DFT results

| Formula | Space group | Theory | Result |
|---|---|---|---|
| CrOCl | Pmmn | r2SCAN+U+rVV10 | Cr root mean square displacement (1D RMSD) at 0 K 0.038 Å; O root mean square displacement (1D RMSD) at 0 K 0.051 Å; Cl root mean square displacement (1D RMSD) at 0 K 0.055 Å |
| ordered Ba0.75Ca0.25Se | No. 65 | r2SCAN+rVV10 | Ba root mean square displacement (1D RMSD) at 0 K 0.039 Å; Ca root mean square displacement (1D RMSD) at 0 K 0.057 Å; Se root mean square displacement (1D RMSD) at 0 K 0.046 Å |
| GaTiSbO6 | No. 102 | r²SCAN | Ga root mean square displacement (1D RMSD) at 0 K 0.036 Å; Ti root mean square displacement (1D RMSD) at 0 K 0.039 Å; Sb root mean square displacement (1D RMSD) at 0 K 0.028 Å; O root mean square displacement (1D RMSD) at 0 K 0.052 Å |
| In2SnTe | No. 122 | r2SCAN+rVV10 | In root mean square displacement (1D RMSD) at 0 K 0.047 Å; Sn root mean square displacement (1D RMSD) at 0 K 0.044 Å; Te root mean square displacement (1D RMSD) at 0 K 0.043 Å |
| H3O2 | No. 15 | r2SCAN+rVV10 | H root mean square displacement (1D RMSD) at 0 K 0.137 Å; O root mean square displacement (1D RMSD) at 0 K 0.082 Å |
| AgCuGeSe3 | No. 9 | r²SCAN | Ag root mean square displacement (1D RMSD) at 0 K 0.055 Å; Cu root mean square displacement (1D RMSD) at 0 K 0.055 Å; Ge root mean square displacement (1D RMSD) at 0 K 0.043 Å; Se root mean square displacement (1D RMSD) at 0 K 0.045 Å |
| KBS2 | R-3c | r²SCAN | K root mean square displacement (1D RMSD) at 0 K 0.071 Å; B root mean square displacement (1D RMSD) at 0 K 0.067 Å; S root mean square displacement (1D RMSD) at 0 K 0.067 Å |
| mariinskite (BeCr2O4) | - | r2SCAN+U | Be root mean square displacement (1D RMSD) at 0 K 0.057 Å; Cr root mean square displacement (1D RMSD) at 0 K 0.035 Å; O root mean square displacement (1D RMSD) at 0 K 0.048 Å |
| ordered Sr0.625Ca0.375Te | No. 166 | r2SCAN+rVV10 | Sr root mean square displacement (1D RMSD) at 0 K 0.045 Å; Ca root mean square displacement (1D RMSD) at 0 K 0.056 Å; Te root mean square displacement (1D RMSD) at 0 K 0.041 Å |
| Mn3Ni20P6 | No. 225 | r²SCAN | Mn root mean square displacement (1D RMSD) at 0 K 0.046 Å; Ni root mean square displacement (1D RMSD) at 0 K 0.043 Å; P root mean square displacement (1D RMSD) at 0 K 0.042 Å |
| LiAl2(OH)6Cl layered double hydroxide | - | r2SCAN+rVV10 | Li root mean square displacement (1D RMSD) at 0 K 0.087 Å; Al root mean square displacement (1D RMSD) at 0 K 0.047 Å; O root mean square displacement (1D RMSD) at 0 K 0.057 Å; H root mean square displacement (1D RMSD) at 0 K 0.139 Å; Cl root mean square displacement (1D RMSD) at 0 K 0.070 Å |
| lizardite Mg3Si2O5(OH)4 | No. 185 | r2SCAN+rVV10 | Mg root mean square displacement (1D RMSD) at 0 K 0.050 Å; H root mean square displacement (1D RMSD) at 0 K 0.144 Å; Si root mean square displacement (1D RMSD) at 0 K 0.041 Å; O root mean square displacement (1D RMSD) at 0 K 0.056 Å |
| MnFe15 | No. 221 | r²SCAN | Mn root mean square displacement (1D RMSD) at 0 K 0.041 Å; Fe root mean square displacement (1D RMSD) at 0 K 0.039 Å |
| SrCuSn2 | No. 63 | r²SCAN | Sr root mean square displacement (1D RMSD) at 0 K 0.046 Å; Cu root mean square displacement (1D RMSD) at 0 K 0.050 Å; Sn root mean square displacement (1D RMSD) at 0 K 0.041 Å |
| CoPtIrO6 | No. 163 | r2SCAN+U | Co root mean square displacement (1D RMSD) at 0 K 0.042 Å; Pt root mean square displacement (1D RMSD) at 0 K 0.026 Å; Ir root mean square displacement (1D RMSD) at 0 K 0.026 Å; O root mean square displacement (1D RMSD) at 0 K 0.052 Å |
| CdBeSe2 | No. 26 | r²SCAN | Cd root mean square displacement (1D RMSD) at 0 K 0.044 Å; Be root mean square displacement (1D RMSD) at 0 K 0.072 Å; Se root mean square displacement (1D RMSD) at 0 K 0.042 Å |
| Ba3SeO6 | No. 148 | r²SCAN | Ba root mean square displacement (1D RMSD) at 0 K 0.039 Å; Se root mean square displacement (1D RMSD) at 0 K 0.033 Å; O root mean square displacement (1D RMSD) at 0 K 0.067 Å |
| AuAsSe | Pca21 | r2SCAN+rVV10 | Au root mean square displacement (1D RMSD) at 0 K 0.036 Å; As root mean square displacement (1D RMSD) at 0 K 0.042 Å; Se root mean square displacement (1D RMSD) at 0 K 0.043 Å |
| Ca4BiPO | No. 107 | r²SCAN | Ca root mean square displacement (1D RMSD) at 0 K 0.055 Å; Bi root mean square displacement (1D RMSD) at 0 K 0.034 Å; P root mean square displacement (1D RMSD) at 0 K 0.056 Å; O root mean square displacement (1D RMSD) at 0 K 0.058 Å |
| LiBaBO3 | No. 14 | r²SCAN | Li root mean square displacement (1D RMSD) at 0 K 0.082 Å; Ba root mean square displacement (1D RMSD) at 0 K 0.037 Å; B root mean square displacement (1D RMSD) at 0 K 0.054 Å; O root mean square displacement (1D RMSD) at 0 K 0.063 Å |
| Sr2ZnSi2O7 | No. 113 | r²SCAN | Sr root mean square displacement (1D RMSD) at 0 K 0.041 Å; Zn root mean square displacement (1D RMSD) at 0 K 0.042 Å; Si root mean square displacement (1D RMSD) at 0 K 0.042 Å; O root mean square displacement (1D RMSD) at 0 K 0.059 Å |
| Cr3Pt | No. 223 | r²SCAN | Cr root mean square displacement (1D RMSD) at 0 K 0.041 Å; Pt root mean square displacement (1D RMSD) at 0 K 0.029 Å |
| ZnCN2 | No. 166 | r²SCAN | Zn root mean square displacement (1D RMSD) at 0 K 0.045 Å; C root mean square displacement (1D RMSD) at 0 K 0.056 Å; N root mean square displacement (1D RMSD) at 0 K 0.062 Å |
| ordered BaTe0.75Se0.25 | No. 47 | r2SCAN+rVV10 | Ba root mean square displacement (1D RMSD) at 0 K 0.042 Å; Te root mean square displacement (1D RMSD) at 0 K 0.042 Å; Se root mean square displacement (1D RMSD) at 0 K 0.049 Å |